DFT results

HSE gives LaCuSnSe3 [P2_1/m, #11] a computed band gap of 1.5 eV.
r²SCAN gives YPdPtAl [P-3m1, #164] a Bader partial charge averaged over Y sites of 1.80 e, a Bader partial charge averaged over Pd sites of -1.51 e, a Bader partial charge averaged over Pt sites of -1.96 e and a Bader partial charge averaged over Al sites of 1.67 e.
r²SCAN predicts that TiPd6Al5 [Immm, #71] has a real part ε1 of the complex permittivity for 633 nm light of -9.2 and an imaginary part of the relative permittivity at 633 nm of 16.
r²SCAN gives Y2TiRh2 [C2/c] a ρ × λ (worst axis) of 37.2 ×10⁻¹⁶ Ω m².
r²SCAN+U predicts that Sr2MnZrO6 [Fm-3m] has an incompressibility of 179 GPa.
HSE gives K2CuSi4O10 [P21/m] a computed band gap of 4.6 eV.
r²SCAN predicts that WNi [P2_1/m, #11] has a formation enthalpy of 0.1 eV/atom.
r²SCAN predicts that Ni6AlGe [P4/mmm, #123] has a formation enthalpy of -0.3 eV/atom.
r²SCAN gives SrPt3Au2 [P6/mmm, #191] a Sr-4d N(EF) per eV per Sr atom of 0.084, a Pt-5d N(EF) per eV per Pt atom of 0.70 and an Au-5d N(EF) per eV per Au atom of 0.20.
r²SCAN gives Ag5Se2F [Cm, #8] a real part ε1 of the complex permittivity for 633 nm light of 8.0 and an imaginary part of the relative permittivity at 633 nm of 8.6.
r²SCAN gives Fe2VS4 [P-1] a DOS(EF) of 0.44 per eV per atom.
r²SCAN predicts that SrCaSn2 [Pmc2_1, #26] has a C44 of 20.2 GPa, a C55 of 31.8 GPa and a C66 of 26.2 GPa.